First-principles data

DFT-r2SCAN run on C diffusion along the Σ11 (113)[1-10] symmetric tilt grain boundary in fcc Ag (remark: this method missed its lab check) finished: migration barrier of the interstitial C (along [1-10]) = 0.77 eV, migration barrier of the interstitial C (along [33-2]) = 0.95 eV